Crystal	Space group	System	Theory	Remark	Result
D019 Mn₃Ge	-	dilute Te solute	r2SCAN	it replaces Ge	dissolution energy at saturation 1.89 eV; volume change of the host lattice 14.5 Å³ per solute atom
Mn2CoAl	F-43m	dilute Se solute	r2SCAN	it replaces Al	dissolution energy at saturation 3.10 eV; volume change of the host lattice 3.0 Å³ per solute atom; μ_solute 0.1 μB
hexagonal Nb₅N₆	P6₃/mcm	dilute Si solute	r2SCAN	it replaces Nb	dissolution energy at saturation 2.12 eV; volume change of the host lattice -5.4 Å³ per solute atom
tetragonal ditantalum silicide	I4/mcm	dilute La solute	r2SCAN	it replaces Ta	dissolution energy at saturation 3.37 eV; volume change of the host lattice 11.4 Å³ per solute atom
B33 nitinol	-	dilute Ta solute	r2SCAN	it replaces Ti	dissolution energy at saturation 0.28 eV; volume change of the host lattice 2.0 Å³ per solute atom
orthorhombic WFe₂P₁₂	Pbcn	dilute Ga solute	r2SCAN	it replaces Fe	dissolution energy at saturation 1.24 eV; volume change of the host lattice 12.8 Å³ per solute atom
fct CoPt	-	dilute Al solute	r2SCAN	it replaces Co	dissolution energy at saturation 0.28 eV; volume change of the host lattice 3.2 Å³ per solute atom
monoclinic V₅Se₄	C2/m	dilute Sn solute	r2SCAN	it replaces Se	dissolution energy at saturation 1.22 eV; volume change of the host lattice 4.4 Å³ per solute atom; μ_solute 0.1 μB
orthorhombic nickel monosilicide	Pmmn	dilute Sn solute	r2SCAN	it replaces Si	dissolution energy at saturation 1.73 eV; volume change of the host lattice 10.3 Å³ per solute atom
Sr2Cr3As2O2	I4/mmm	dilute Cu solute	r2SCAN	it replaces Cr	dissolution energy at saturation 0.27 eV; volume change of the host lattice -1.5 Å³ per solute atom
Mg2Cu3Si	P63/mmc	dilute Sn solute	r2SCAN	it replaces Si	dissolution energy at saturation 0.27 eV; volume change of the host lattice 12.2 Å³ per solute atom
NiSi2	Fm-3m	dilute Zr solute	r2SCAN	it replaces Si	dissolution energy at saturation 2.35 eV; volume change of the host lattice 12.3 Å³ per solute atom
hexagonal yttrium disilicide	P6/mmm	dilute Pt solute	r2SCAN	it replaces Si	dissolution energy at saturation -0.75 eV; volume change of the host lattice -0.4 Å³ per solute atom; E_bind of the solute with its most strongly bound neighboring vacancy -1.32 eV
BaIrP	P213	dilute Nb solute	r2SCAN	it replaces P	dissolution energy at saturation 2.72 eV; volume change of the host lattice 15.2 Å³ per solute atom; μ_solute 0.4 μB
monoclinic Ti₄GeSi₃	P2₁/m	dilute B_Si	r2SCAN	-	dissolution energy at saturation 1.29 eV; volume change of the host lattice -8.3 Å³ per solute atom
hexagonal molybdenum mononitride	P6₃/mmc	dilute Al solute	r2SCAN	it replaces Mo	dissolution energy at saturation 1.47 eV; volume change of the host lattice -2.8 Å³ per solute atom
monoclinic Ni₃PdSi₄	P2₁/m	dilute Zn solute	r2SCAN	it replaces Si	dissolution energy at saturation 0.26 eV; volume change of the host lattice 0.8 Å³ per solute atom
tetragonal Sr₂Bi₂Ti₂OF₂	I4/mmm	dilute N_O	r2SCAN	-	dissolution energy at saturation 0.61 eV; volume change of the host lattice -0.9 Å³ per solute atom
orthorhombic Sr₃Al₂Ge₂	Immm	dilute Sb solute	r2SCAN	it replaces Ge	dissolution energy at saturation 0.66 eV; volume change of the host lattice 8.5 Å³ per solute atom
tetragonal YNi₄As₂	P4₂/mnm	dilute Zr solute	r2SCAN	it replaces Y	dissolution energy at saturation 0.31 eV; volume change of the host lattice -5.1 Å³ per solute atom
CoPd	Cmcm	dilute Zr solute	r2SCAN	it replaces Co	dissolution energy at saturation 2.23 eV; volume change of the host lattice 10.5 Å³ per solute atom; μ_solute -0.2 μB
antiperovskite Ba₃SnO	Pm-3m	dilute Al solute	r2SCAN+rVV10	it replaces Sn	dissolution energy at saturation 0.25 eV; volume change of the host lattice 1.3 Å³ per solute atom; E_bind of the solute with its most strongly bound neighboring vacancy 0.17 eV
rhombohedral PtTe	R-3m	dilute Si solute	r2SCAN+rVV10	it replaces Te	dissolution energy at saturation 1.58 eV; volume change of the host lattice -1.7 Å³ per solute atom
orthorhombic Zr₃AlN	Cmcm	dilute As solute	r2SCAN	it replaces Al	dissolution energy at saturation 0.14 eV; volume change of the host lattice -4.2 Å³ per solute atom